Simulation summary

## MnCrAl2O4Cl4 in Fmm2
rVV10 results
remark: doubtful: the cell and its end members may not have kept one structure
energy of mixing from CrAlO2Cl2 and MnAlO2Cl2 in the Pmm2 structure: -7.541 meV/atom